Simulation summary

- a-SiO2 (4.1 OH/nm²), band of the Si-O stretch of OH bonded to Hf and Si (mixed with the bend of OH bonded to Si; one mode per cell) at the reacting site after the step O-H* + HfCl4 → O-HfCl3* + HCl, 1.5 nm² surface cell: r2SCAN+rVV10 (remark: one small patch, and a learned potential made the glass; the product may have lower forms) average bond length for the stretching mode 1.675 Å, longitudinal interatomic force constant (Cartesian IFC) of the bond 18.6 eV/Å², proportion of the band due to the named motion 47 %
- Si(110) slab with H atoms on the remaining surface sites, band of the antisymmetric Si-H stretch of SiH3 bonded to Si (one mode per cell) at the reacting site after the step SiH3Cl(g) → SiH3* + Cl* (at two bonded surface atoms (bare Si and bare Si)), 1.3 nm² surface cell: r2SCAN+rVV10 (remark: the product may have lower forms) average bond length for the stretching mode 1.485 Å, longitudinal interatomic force constant (Cartesian IFC) of the bond 16.6 eV/Å²
- clean Si0.5Ge0.5(001)-2×1, band of the symmetric As-H stretch of AsH2 bonded to Si (one mode per cell) at the reacting site after the step AsH3(g) → AsH2* + H* (at the two atoms of one dimer (bare Si and bare Si)), 2.5 nm² surface cell: rev-vdW-DF2 (remark: the product may have lower forms) average bond length for the stretching mode 1.542 Å
- Ge(110) slab with H atoms on the remaining surface sites, band of the Ge-Si stretch of SiH2 bonded to C and Ge (one mode per cell) at the reacting site after the step SiH3CH3(g) → SiH2CH3* + H* (at two bonded surface atoms (bare Ge and bare Ge)), 1.4 nm² surface cell: r2SCAN+rVV10 (remark: the product may have lower forms) average bond length for the stretching mode 2.393 Å, longitudinal interatomic force constant (Cartesian IFC) of the bond 8.0 eV/Å²
- hydroxylated m-HfO2(-111) (2.3 terminal OH and 2.3 μ-OH per nm²), band of the O-H stretch of hydrogen-bonded OH bonded to two Hf (the higher in wavenumber of 2 such; one mode per cell) at the reacting site before the step (O)2HfCl2* + H2O → (O)2HfCl(OH)* + HCl (earlier: HfCl4 binds at O-H and loses Cl as HCl, then the grafted group loses Cl as HCl to another O-H), 1.3 nm² surface cell: GGA-PBEsol average bond length for the stretching mode 1.009 Å
- (0001) surface of AlN with three quarters of the outermost aluminum atoms bonded to NH2 and the remainder to NH3, band of the antisymmetric N-H stretch of weakly hydrogen-bonded NH2 bonded to Al (6 modes per cell), 1.0 nm² surface cell: rev-vdW-DF2 (remark: the slab has an unscreened polarization field) average bond length for the stretching mode 1.021 Å
- hydroxylated MgO(111), with 13.1 bridging OH per nm², band of the O-H stretch of OH bonded to three Mg (6 modes per cell) at the reacting site before the step O-H* + HfCl4 → O-HfCl3* + HCl, 0.9 nm² surface cell: r2SCAN+rVV10 average bond length for the stretching mode 0.954 Å, longitudinal interatomic force constant (Cartesian IFC) of the bond 52.6 eV/Å²
- β-Si3N4(0001) surface terminated with 6.0 NH2 and 6.0 NH per nm², band of the antisymmetric N-H stretch of hydrogen-bonded NH2 bonded to Si (the higher in wavenumber of 2 such; one mode per cell) at the reacting site after the step N-MoF5* + NH3 → N-MoF4(NH2)* + HF (earlier: MoF6 binds at N-H and loses F as HF; one surface proton had also moved), 1.5 nm² surface cell: rev-vdW-DF2 (remark: the product may have lower forms) average bond length for the stretching mode 1.016 Å